Simulation summary

When Ag at the Σ5 (210)[001] symmetric tilt grain boundary in bcc W (one solute atom per 0.90 nm²) is calculated with RPBE (remark: the same calculation in r2SCAN missed its lab check), the lowest segregation energy, referenced to a substitutional site in bulk W (negative values favour segregation) is -1.40 eV.